DFT results

r²SCAN+rVV10 gives the reaction O-H* + Ru(EtCp)2 → O-Ru(EtCp)* + EtCpH (Ru(EtCp)2 = bis(ethylcyclopentadienyl)ruthenium) at a full inhibitor layer of aniline (bound by aniline + OH* → C6H6N* + H2O; 2.7 per nm²) on amorphous MoO3 with 4.1 OH per nm² (a model of molybdenum's native oxide) (1.46 nm² cell) (remark: not checked against measurements; a surface atom is drawn up, over an unknown barrier; one patch of a glass that a learned potential made) a reaction energy to the adsorbed products, relative to the separated reactants of 0.80 eV and a reaction energy to the fully separated products, referenced to the separated reactants of 1.73 eV. optB88-vdW//r²SCAN+rVV10 predicts that the reaction Mo(CO)6 → Mo(CO)5* + CO* at a full inhibitor layer of trimethoxy(propyl)silane (bound by Si(nPr)(OMe)3 → SiC5H13O2* + CH3O*; 1.7 per nm²) on bare TiN(100) surface (1.78 nm² supercell) (remark: not checked against measurements) has a reaction energy to the adsorbed products, relative to the separated reactants of -0.56 eV.